DFT results

YRh2B2C(100) [I4/mmm], 3.7-Å-thick slab by PBEsol+DMFT -> computed E_gap 0.00 eV
Au3Zn(11-20) [P-6m2], 8.7-Å-thick slab by r2SCAN+SOC (remark: doubtful) -> electronic density of states near the Fermi level (within about 0.2 eV) 0.232 states/eV per atom